crystal	space group	method	lowest optical phonon at Γ (negative if imaginary) by PBEsol [cm⁻¹]	highest phonon at Γ without the LO shift by PBEsol [cm⁻¹]	lowest phonon among the waves that double the cell (negative if imaginary) by PBEsol [cm⁻¹]	most imaginary phonon (negative, or 0 if there is none) by PBEsol [cm⁻¹]	top of the phonon spectrum by PBEsol [cm⁻¹]	mean phonon frequency by PBEsol [cm⁻¹]
CsK2BiF6	Pmmm	PBEsol, harmonic	41	366	21	0	399	169